Simulation summary

formula, space group, case, theory, remark, electron affinity χ [eV]
ordered In0.25Ga0.75As, Cm, "(010) surface plane, 4.1 Å slab", DFT-PBEsol, -, 3.74
ordered GaTe0.75S0.25, -, freestanding sheet, vdW-DF-cx, doubtful, 4.32
ordered Hf0.5Ti0.5O2, C2/m, "(001) surface plane, 14.5 Å slab", PBE+U, -, 3.36
Cd2ZnSTe2, P3m1, "(11-20) surface plane, 8.6 Å slab", HSE06@PBE, -, 3.62
ZnTlGaO4, R3m, "(11-20) surface plane, 5.1 Å slab", DFT-PBEsol, -, 5.18
wolframite-type ZnWO4, -, "(001) surface plane, 7.4 Å slab", DFT-PBEsol, -, 5.56
ordered W0.5Mo0.5S0.5Te1.5, C2/m, "freestanding sheet, 2 ML", DFT (LDA), -, 4.33
TlGaSe2, I4/mcm, "(100) surface plane, 11.7 Å slab", DFT-PBE, -, 4.87
Ge2SiC, P3m1, "(11-20) surface, 3.5 Å film", r2SCAN+rVV10, -, 4.40
Rb2S, -, "(111) surface slab, ~9 Å thick, outermost Rb replaced by Na", DFT-PBE, -, 2.50
GeCrTe3, -, "vanadium-on-Cr substitution in a sheet, doped with 25% vanadium", DFT (r2SCAN), -, 4.96
GeBiSbSe4, -, sheet, LAK, doubtful, 4.66